Simulation summary

According to rev-vdW-DF2, MoO(OH)Cl2(ads) → MoO2Cl2(ads) + H(ads) on the Mo(111) surface (remark: this method missed its lab check) has an activation energy from the adsorbed reactant of 0.88 eV. According to optB88-vdW//rev-vdW-DF2, the reaction Ru(PhEt)(chd)* → Ru(cyclo[CH2CHCHCHCHCH])(PhEt)* + H* on Ru(0001) precovered with 7.5 O per nm² (1.59 nm² cell, PhEt: ethylbenzene, chd: 1,3-cyclohexadiene) (remark: the same calculation in rev-vdW-DF2 missed its lab check on clean surfaces' barriers) has an activation energy from the adsorbed reactant of 0.22 eV and an ETS(covered) − ETS(clean), both relative to the gas phase of -0.46 eV.